First-principles data

## WRuCo4Si4 (Cmmm)
PBEsol results
remark: doubtful: the cell and its end members may not have kept one structure
energy of mixing ΔE_mix (reference states: Co2WSi2 and Co2RuSi2, both in space group I4/mmm): 14.93 meV atom⁻¹